Simulation summary

| Compound | Symmetry | Functional | Result | experimental value |
|---|---|---|---|---|
| LaScIr | #129 | r2SCAN | density 8.730 g/cm³; mean distance to the nearest neighbour 2.712 Å; lattice constant a 4.632 Å; lattice constant c 6.668 Å; mean distance from the Ir site to its 5 nearest neighbours 2.740 Å | - |
| ZrB | Cmcm | r2SCAN | density 6.249 g/cm³; mean distance to the nearest neighbour 2.220 Å; lattice constant a 3.558 Å; lattice constant b 9.380 Å; lattice constant c 3.250 Å; mean distance from the Zr site to its 7 nearest neighbours 2.595 Å | ZrB (NaCl type, Fm-3m): density 6.7 g/cm³ (X-ray) |
| MgNb₂Rh₃ | #123 | r2SCAN | density 9.295 g/cm³; mean distance to the nearest neighbour 2.721 Å; lattice constant a 2.951 Å; lattice constant c 10.64 Å; mean distance from the Nb site to its 8 nearest neighbours 2.752 Å | - |
| Ba₃Y | #65 | r2SCAN | density 3.945 g/cm³; mean distance to the nearest neighbour 3.900 Å; lattice constant a 4.780 Å; lattice constant b 6.586 Å; lattice constant c 13.39 Å; mean distance from the Y site to its 8 nearest neighbours 3.957 Å | - |
| AgCuAl2Te4 | I-42m | r2SCAN | density 5.273 g/cm³; mean distance to the nearest neighbour 2.618 Å; lattice constant a 6.094 Å; lattice constant c 12.48 Å; mean distance from the Te site to its 4 nearest neighbours 2.662 Å | - |
| MgZn3Te3Se | Amm2 | r2SCAN | density 4.999 g/cm³; mean distance to the nearest neighbour 2.601 Å; lattice constant a 4.306 Å; lattice constant b 8.623 Å; lattice constant c 12.21 Å; mean distance from Te to its 4 nearest neighbours 2.673 Å | - |
| Pd₂Ni₄ZnCd₅ | #139 | r2SCAN | density 9.975 g/cm³; mean distance to the nearest neighbour 2.660 Å; lattice constant a 4.172 Å; lattice constant c 20.57 Å; mean distance from Zn to its 13 nearest neighbours 2.740 Å; mean distance from Cd to its 13 nearest neighbours 2.836 Å | - |
| NaAuS2 | C2/m | PBEsol | density 5.225 g/cm³; mean distance to the nearest neighbour 2.475 Å; lattice constant a 8.782 Å; lattice constant b 3.547 Å; lattice constant c 6.909 Å; β of the conventional cell 123.0 ° | - |
| K4CaSnSe2Te2 | Pm | r2SCAN | density 2.936 g/cm³; mean distance to the nearest neighbour 2.955 Å; lattice constant a 9.492 Å; lattice constant b 4.595 Å; lattice constant c 9.652 Å; β of the conventional cell 101.9 ° | - |
| Ca₂PdGe | #38 | r2SCAN | density 4.284 g/cm³; mean distance to the nearest neighbour 2.740 Å; lattice constant a 4.434 Å; lattice constant b 4.509 Å; lattice constant c 10.05 Å; mean distance from the Ca site to its 13 nearest neighbours 3.442 Å | - |
| Ti3Mo2Rh | P4/mmm | r2SCAN | density 7.916 g/cm³; mean distance to the nearest neighbour 2.707 Å; lattice constant a 3.118 Å; lattice constant c 9.460 Å; mean distance from the Rh site to its 14 nearest neighbours 2.888 Å | - |
| Zr₂TiV₃O₂ | #44 | PBEsol | density 6.473 g/cm³; mean distance to the nearest neighbour 2.090 Å; lattice constant a 4.530 Å; lattice constant b 5.817 Å; lattice constant c 8.084 Å; mean distance from Ti to its 2 nearest neighbours 2.053 Å | - |
| Ga8SbP7 | F-43m | r2SCAN | density 4.379 g/cm³; mean distance to the nearest neighbour 2.378 Å; lattice constant a 11.08 Å; mean distance from P to its 4 nearest neighbours 2.381 Å; mean distance from Sb to its 4 nearest neighbours 2.528 Å | - |
| K₃NaS₄O₁₀ | #6 | PBEsol | density 2.387 g/cm³; mean distance to the nearest neighbour 1.752 Å; lattice constant a 6.838 Å; lattice constant b 5.966 Å; lattice constant c 7.458 Å; β of the conventional cell 101.6 ° | - |
| BeMn₃S₄ | #8 | PBEsol | density 3.535 g/cm³; mean distance to the nearest neighbour 2.219 Å; lattice constant a 6.126 Å; lattice constant b 3.656 Å; lattice constant c 12.67 Å; β of the conventional cell 90.19 ° | - |
| BaCdO2 | P3121 | r2SCAN | density 5.967 g/cm³; mean distance to the nearest neighbour 2.254 Å; lattice constant a 6.150 Å; lattice constant c 7.181 Å; mean distance from the Ba site to its 4 nearest neighbours 2.619 Å | - |